Computed values

With r2SCAN+rVV10 with independent particles and HSE06's gap, at long wavelengths, we obtain for LiAg3Te4 (#62) a zero-frequency birefringence at the independent-particle level of 1.147 and a long-wavelength refractive index (IPA) of 3.82. Calculations on CsBrCl4 (#2) with r2SCAN+rVV10 with independent particles and HSE06's gap, at long wavelengths yield a zero-frequency birefringence at the independent-particle level of 0.642 and a long-wavelength refractive index (IPA) of 1.96. Calculations on NaInTe2 (I4/mcm) with r2SCAN+rVV10 with independent particles and G0W0's gap, at long wavelengths yield a zero-frequency birefringence at the independent-particle level of 0.295 and a long-wavelength refractive index (IPA) of 2.77. Calculations on Sr2Sb2O2Se3 (C2/m) with r2SCAN+rVV10 with independent particles and HSE06's gap, at long wavelengths yield a zero-frequency birefringence at the independent-particle level of 1.358 and a long-wavelength refractive index (IPA) of 3.23. With r2SCAN+rVV10 with independent particles and HSE06's gap, at long wavelengths, we obtain for Zn4InGaO7 (#194) a zero-frequency birefringence at the independent-particle level of 0.004 and a long-wavelength refractive index (IPA) of 1.92. With r2SCAN with independent particles and r2SCAN's gap, at long wavelengths, we obtain for MgCdSn2P4 (#7) a zero-frequency birefringence at the independent-particle level of 0.041 and a long-wavelength refractive index (IPA) of 3.06. Calculations on ilmenite-type TiSnO3 (#148) with r2SCAN with independent particles and r2SCAN's gap, at long wavelengths yield a zero-frequency birefringence at the independent-particle level of 0.124 and a long-wavelength refractive index (IPA) of 2.35. With r2SCAN+rVV10 with independent particles and HSE06's gap, at long wavelengths, we obtain for Cs2SBr4 (#123) a zero-frequency birefringence at the independent-particle level of 0.473 and a long-wavelength refractive index (IPA) of 1.94.